Calculated properties

With HSE06+D3(BJ), we obtain for AsOFCl2 (P21/c) (on the lattice of POFCl2) a calculated minimum direct band gap of 4.863 eV.
Calculations on MnCu$_3$Se$_2$S$_2$ (#35) with HSE06 hybrid DFT yield a net spin moment of 0.25 μB per atom.
With DFT (PBEsol), we obtain for ordered Rb0.75K0.25InPH (R3m) a mean atomic volume of 23.8 Å^3/atom.
With BLYP, we obtain for Pb$_2$ZnWO$_6$ (lead zinc tungsten oxide) (#225) an effective mass of electrons of 1.31 m₀.
With BLYP, we obtain for NbTl$_2$SCl$_5$ (#107) a directionally averaged hole effective mass (harmonic mean) of 3.324 m₀.
With r2SCAN meta-GGA, we obtain for Ag$_2$CoSnS$_4$ (silver cobalt tin sulfide) (#82) (biaxially strained by +1% in the (001) plane) a length of lattice vector a of 5.824 Å, a c lattice constant of 10.68 Å, a ρ of 4.783 g/cm^3, a mean NN distance of 2.370 Å, a shortest Co–X distance (X in the first shell) of 2.281 Å and a d$_{max}$ from Co to its first coordination shell of 2.281 Å.
Calculations on AgTaO3 (Pm-3m) with DFT-LDA yield a B$_0$ of 238 GPa.
Calculations on PdS$_2$Br$_6$ (#2) with HSEsol yield a calculated minimum direct band gap of 2.273 eV.